{"formula": "(211)-oriented Ir3Sn7 surface", "sg": "Im-3m", "xc": "r2SCAN", "vacuum work function [eV]": 4.30}